DFT results

Calculations on an As interstitial in Ga1 P1 (in the q = -1 charge state) with HSE06 (remark: from a small supercell, whose images affect the defect strongly) yield an on-site force constant of As (softest direction) of 6.9 eV/Å², an on-site force constant of As (intermediate direction) of 12.2 eV/Å² and an on-site force constant of As (stiffest direction) of 18.9 eV/Å².